DFT results

TiCoGe (Pnma) / PBEsol / cell volume per atom 13.4 Å³ per atom
Ru-Ni-Pt compound Ru₅NiPt₂ (C2/m, no. 12) / r2SCAN / cell volume per atom 13.7 Å³ per atom